Computed values

Formula, Functional, Remark, log10 of the forward rate constant in s⁻¹ at 200 °C, log10 of the forward rate constant in s⁻¹ at 300 °C, log10 of the forward rate constant in s⁻¹ at 400 °C, "lg(k_rev/s⁻¹) at 300 °C, site-normalised, unit coverages"
decomposition of surface-bound SiHCl to surface-bound SiCl and hydrogen adatom on Ni(111), harmonic transition-state theory on r2SCAN+rVV10//rev-vdW-DF2, the same calculation in rev-vdW-DF2 missed its lab check on barriers; the saddle is mainly another motion than the bond's breaking, 11.0, 11.2, 11.4, 6.1